DFT results

Compound	Symmetry	System	Method	Remark	Result
monoclinic Sr-Ag-Zn compound Sr2Ag2Zn	C2/m, no. 12	-	r²SCAN	-	density of states within about 0.4 eV of the Fermi energy 0.522 states/eV per atom; arithmetic mean of the Voigt and Reuss shear moduli 15.65 GPa; Young's modulus E in the Hill approximation 41.12 GPa; Voigt-Reuss-Hill Poisson ratio ν_VRH 0.314; vL (polycrystal) 3.207 km/s; polycrystalline transverse sound velocity 1.672 km/s
rhombohedral Fe-Ni-Ga compound Fe4NiGa2	R-3m, no. 166	neutral Ga monovacancy (V(Ga)), periodic cell with 28 atoms	HSE	-	density of states within about 0.4 eV of the Fermi energy 0.378 states/eV per atom; electron spin polarization in an energy window around EF -35.34 %; total magnetic moment per cell 46.65 μB; largest local magnetic moment (spin contribution) 3.133 μB
orthorhombic Sr2MgAu4Ge3 (strontium magnesium gold germanide)	C222, no. 21	Ge-site Sn (Sn(Ge)) (4-fold site), substituted fraction x = 1/9	LDA	-	density of states within about 0.4 eV of the Fermi energy 0.417 states/eV per atom
monoclinic TaPt2Se4STe	Cm, no. 8	-	LDA	-	density of states within about 0.4 eV of the Fermi energy 0.355 states/eV per atom
orthorhombic Y2Pd3RhGe4 (yttrium palladium rhodium germanide)	C222, no. 21	Pd-site Pt (Pt(Pd)) (4-fold site), substituted fraction x = 1/9	HSE	-	density of states within about 0.4 eV of the Fermi energy 0.364 states/eV per atom
rhombohedral NaMo6Se8 (sodium molybdenum selenide)	R-3, no. 148	neutral Mo monovacancy (V(Mo)), periodic cell with 30 atoms	MS-B86bl	-	density of states within about 0.4 eV of the Fermi energy 0.478 states/eV per atom
L21 Co2MnGa	-	Ga-site Au (Au(Ga)), substituted fraction x = 1/8	GGA-PBEsol	-	density of states within about 0.4 eV of the Fermi energy 0.860 states/eV per atom; electron spin polarization in an energy window around EF 41.99 %; total magnetic moment per cell 32.54 μB; largest local magnetic moment (spin contribution) 2.729 μB
rhombohedral K-Na-Tl compound K8Na3Tl13	R-3m, no. 166	-	r2SCAN+SOC	doubtful: the average over energy may be far from the value at the Fermi level itself, and can even change the other way	density of states within about 0.4 eV of the Fermi energy 0.336 states/eV per atom
orthorhombic Sr2Pt4Al3Si (strontium platinum aluminum silicide)	C222, no. 21	-	HSE	-	density of states within about 0.4 eV of the Fermi energy 0.382 states/eV per atom
rhombohedral Hf5NbN6 (hafnium niobium nitride)	R32, no. 155	-	rev-vdW-DF2	-	density of states within about 0.4 eV of the Fermi energy 0.284 states/eV per atom
orthorhombic Ti-Ni compound Ti3Ni	Imm2, no. 44	Ni-site Fe (Fe(Ni)), substituted fraction x = 1/9	GGA-PBEsol	-	density of states within about 0.4 eV of the Fermi energy 1.192 states/eV per atom
tetragonal Co-Pt-Ni compound Co2PtNi9	P4/mmm, no. 123	-	GGA-PBEsol	-	density of states within about 0.4 eV of the Fermi energy 1.397 states/eV per atom; electron spin polarization in an energy window around EF -64.11 %; largest local magnetic moment (spin contribution) 1.764 μB
tetragonal Mg-Ir-Zn compound Mg6IrZn	I4/mmm, no. 139	Zn-site Cd (Cd(Zn)), substituted fraction x = 1/9	r2SCAN+rVV10+SOC	-	density of states within about 0.4 eV of the Fermi energy 0.296 states/eV per atom
HfZr5N6	P-62m	-	GGA-PBEsol	-	density of states within about 0.4 eV of the Fermi energy 0.584 states/eV per atom; alloy formation enthalpy from the P-62m parent compounds ZrN and HfN 11.60 meV/atom
2H-niobium disulfide	-	Nb-site Ir (Ir(Nb)), substituted fraction x = 1/8	HSE06+D3(BJ)	doubtful: the cells may differ in a second way, such as a distortion that only some of them made, so their differences needn't come from the stated change	density of states within about 0.4 eV of the Fermi energy 0.269 states/eV per atom
Rh4CuAl3	Pmmm	Pt substituting for Rh (next to 8 Al and 6 Rh), 1 in 16	HISS	-	density of states within about 0.4 eV of the Fermi energy 0.228 states/eV per atom
tetragonal Sc-Rh-Pt compound ScRhPt2	P4/mmm, no. 123	neutral Sc monovacancy (V(Sc)), periodic cell with 32 atoms	GGA-PBEsol	-	density of states within about 0.4 eV of the Fermi energy 0.853 states/eV per atom
orthorhombic Rh-Cu-Ni compound Rh3Cu3Ni2	Amm2, no. 38	-	LDA	-	density of states within about 0.4 eV of the Fermi energy 1.491 states/eV per atom; largest local magnetic moment (spin contribution) 0.001 μB
triclinic PdPt11Te6 (palladium platinum telluride)	P1, no. 1	dopants close together	HSE	-	density of states within about 0.4 eV of the Fermi energy 0.372 states/eV per atom
BaAuP	P63/mmc	Sn substituting for P, 12.5% Sn	TM	-	density of states within about 0.4 eV of the Fermi energy 0.223 states/eV per atom
orthorhombic LuB2C	Pbam, no. 55	neutral C on the B site (C(B)) (next to 2 B and 1 C), periodic cell with 32 atoms	HSE	-	density of states within about 0.4 eV of the Fermi energy 0.157 states/eV per atom
gray tin (tin)	-	substitutional Cu impurity (Cu(Sn)), substituted fraction x = 1/32	LDA	-	density of states within about 0.4 eV of the Fermi energy 0.263 states/eV per atom
monoclinic ZrTi3V2Si6 (zirconium titanium vanadium silicide)	Pm, no. 6	neutral Si monovacancy (v(Si)) (next to 4 Si and 8 Ti), periodic cell with 24 atoms	GGA-PBEsol	-	density of states within about 0.4 eV of the Fermi energy 0.721 states/eV per atom
In7As5Sb2	Immm	neutral Sb vacancy, 28-atom cell	r²SCAN	-	density of states within about 0.4 eV of the Fermi energy 0.389 states/eV per atom
tetragonal Hf-Pd-Sn compound Hf2Pd9Sn	P4/mmm, no. 123	-	r2SCAN-L	-	density of states within about 0.4 eV of the Fermi energy 0.174 states/eV per atom
CaZn2Al2	I4/mmm	neutral Ca vacancy, 25-atom cell	LDA	-	density of states within about 0.4 eV of the Fermi energy 0.392 states/eV per atom
hexagonal Sc-Zr-Al compound Sc2ZrAl6	P6/mmm, no. 191	neutral Al on the Sc site (Al(Sc)), periodic cell with 54 atoms	MS-B86bl	-	density of states within about 0.4 eV of the Fermi energy 0.370 states/eV per atom
trigonal U-Pd-Ga compound UPdGa	P31m, no. 157	neutral Pd monovacancy (V(Pd)) (next to 6 Ga and 3 U), periodic cell with 27 atoms	GGA-PBEsol	-	density of states within about 0.4 eV of the Fermi energy 1.928 states/eV per atom; electron spin polarization in an energy window around EF 63.09 %; total magnetic moment per cell 19.42 μB; largest local magnetic moment (spin contribution) 1.950 μB
famatinite Cu3SbS4	I-42m	-	GGA-PBEsol	-	density of states within about 0.4 eV of the Fermi energy 0.335 states/eV per atom
AuCu2GaTe4	I-42m	Si substituting for Ga, 1 in 4	GGA-PBEsol	-	density of states within about 0.4 eV of the Fermi energy 0.493 states/eV per atom
tetragonal Hf-Rh-Au compound Hf4RhAu	P4/mmm, no. 123	neutral Hf on the Rh site (Hf(Rh)), periodic cell with 24 atoms	mBEEF	-	density of states within about 0.4 eV of the Fermi energy 0.819 states/eV per atom
TiBiO4	Cmcm	-	MGGAC	-	density of states within about 0.4 eV of the Fermi energy 0.590 states/eV per atom